Calculated properties

Compound, Space group, System, Functional, Remark, Result, experiment
TiO2, P42/nmc, -, rev-vdW-DF2+U, -, calculated bandgap 2.83 eV, TiO2 (phase not stated): band gap = 3.03 eV (0 K)
TiSiO4, "Cmmm, #65", "(100) face, t_film = 9.4 Å", GGA-PBE, -, conduction band minimum below the vacuum level 6.80 eV, -
Mg6O5S, "P2/m, #10", "neutral Mg monovacancy (V_Mg) (site 2 of 4), 24-atom simulation cell, with respect to the elemental phases", MACE-MPA-0 (machine-learned potential), -, defect formation energy 3.92 eV, -
BaGaBO3H2, "P63/m, #176", "Ge-on-B substitution (Ge_B), Ge doping level: 25%", LDA, -, calculated maximum gap around the Fermi energy 1.525 eV; calculated electronic gap between occupied and empty levels 0.196 eV, -
Ni2CuAl, "Pmm2, #25", "(110) face, t_film = 6.2 Å", PET-OMat-S (machine-learned potential), -, γ_surf 1.51 J/m2, -
r-BN, "R3m, #160", "two-dimensional structure, 5 monolayers", rev-vdW-DF2, doubtful, ionization energy 5.48 eV, -
ordered Sc0.8In0.2N, "I4/m, #87", -, GGA-PBE, without LO-TO splitting, highest Γ-point phonon frequency 534 cm^-1, -
CoCuAl3, "P3m1, #156", "(11-20) face, t_film = 6.1 Å", optB86b-vdW, -, mean density of states in a window of roughly ±0.2 eV centred on EF 0.561 states/eV per atom, -